{"formula": "slab model of the orthorhombic Pca21 Hf₀.₅Zr₀.₅O₂ (001) surface (free-standing, 6 cation layers)", "case": "polar axis c, Hf and Zr in alternate planes, 1×2 cell, with 2 × (OH⁻ added on the positive face and H⁺ added on the negative face), doped with 2 Gd for Hf and 1 O vacancy per 53 Å² cell, dopants in the outermost cation layer at the polarization's positive face", "xc": "LDA on r²SCAN+rVV10 geometries", "remark": "not checked against measurements; includes a lasting rearrangement of the host", "energy to dissolve cubic bixbyite Gd₂O₃ in the host and precipitate monoclinic HfO₂ [eV per Gd]": -0.386}
{"formula": "free-standing HfO₂ slab (parent phase: monoclinic P21/c, orientation: (001), cation layers: 6)", "case": "2×1 cell, bare, doped with 2 Gd for Hf and 1 O vacancy per 53 Å² cell, dopants in the outermost cation layer", "xc": "r²SCAN on r²SCAN+rVV10 geometries", "remark": "not checked against measurements; includes a lasting rearrangement of the host", "energy to dissolve cubic bixbyite Gd₂O₃ in the host and precipitate monoclinic HfO₂ [eV per Gd]": -0.283, "doping-induced shift of the dopant-side vacuum level relative to the far-side vacuum level [eV]": -1.22}